{"formula": "Zn₄SeS₃", "sg": "P-43m", "case": "Cu substituting for Zn, ordered phase of the alloy", "xc": "DFT (r2SCAN)", "Bader charge of the Cu atom in charge state 0 [e]": 0.67, "Bader charge of the Cu atom in charge state -1 [e]": 0.49}
{"formula": "Al₂SbAs", "sg": "P-4m2", "case": "Cu interstitial, ordered phase of the alloy", "xc": "r2SCAN+rVV10", "Bader charge of the Cu atom in charge state +1 [e]": -0.09}
{"formula": "Ga7AlAs8", "sg": "F-43m", "case": "interstitial Cu, an ordered alloy", "xc": "DFT (r2SCAN)", "Bader charge of the Cu atom in charge state +1 [e]": 0.28}